Calculated properties

Compound	Symmetry	System	Theory	Remark	Result
CsKTeCl6	F-43m	+1.5% biaxial strain in the (111) plane	PBE	doubtful	conduction-band effective mass 0.70 m₀
BaCaPd4As4	I4/mmm	-	WC	-	DOS near EF (about ±0.2 eV) 0.376 states/eV per atom